Within RPBE, monoclinic AlZn₂Ag₂(112) surface (space group C2/c, monoclinic) is found to have a RPBE-calculated oxygen adsorption energy ΔE_O* of -0.24 eV, a CO adsorption energy using the revised PBE functional of Hammer, Hansen and Nørskov of -0.22 eV and a ΔE(*O) − ΔE(*CO) (GGA-RPBE) of -0.02 eV.
hexagonal GaCo₃Nb₂ (space group P6₃/mmc, hexagonal) was studied in r2SCAN, where its formation energy equals -0.22 eV per atom.